Simulation summary

polar orthorhombic hafnium oxide [Pca21, no. 29], interstitial sulfur, in the lowest-lying minimum on its diffusion path by DFT-PBEsol (remark: a rival form or path lies close; not checked against measurements) → relaxation volume (charge -2, Fermi level at the valence band top) 17.9 Å³, relaxation volume (charge -2, Fermi level at the conduction band bottom) 14.2 Å³
3C-SiC [F-43m], B on C's site, in its lowest form at each charge by hybrid DFT (HSE06) (remark: not checked against measurements) → relaxation volume (charge 0) 4.8 Å³, slope of the formation energy with tensile biaxial strain in the (001) plane (charge 0) -93 meV/%, slope of the formation energy with tensile strain under uniaxial stress along [110] (charge 0, minimum over orientations) -74 meV/%, slope of the formation energy with tensile strain under uniaxial stress along [110] (charge 0, maximum over orientations) -25 meV/%